formula  space group  system  functional  remark  result
PbCd$_{5}$Se$_{6}$  P3m1  -  PBE  doubtful  directional harmonic mean hole mass ⟨1/m$_{h}$*⟩⁻¹ 2.598 m0
Cd$_{2}$SSe  P3m1  -  LDA  -  directional harmonic mean hole mass ⟨1/m$_{h}$*⟩⁻¹ 0.177 m0
TaVO$_{5}$  Cm  +3% axial strain in the [100] direction  PBEsol  -  directional harmonic mean hole mass ⟨1/m$_{h}$*⟩⁻¹ 2.407 m0; strain energy per atom 6.993 meV per atom; uniaxial stress σ (positive in tension) 5.952 GPa
B-Nb2O5  C2/c  -0.5% uniaxial strain along [100]  PBEsol  -  directional harmonic mean hole mass ⟨1/m$_{h}$*⟩⁻¹ 3.521 m0; strain energy per atom 0.227 meV per atom; uniaxial stress σ (positive in tension) -1.129 GPa